Simulation summary

RPBE run on V adatom on Cu(100) (remark: the same calculation in r2SCAN+rVV10 missed its lab check on metal adatoms) finished: adsorption energy from the free atom (negative if bound) = -2.657 eV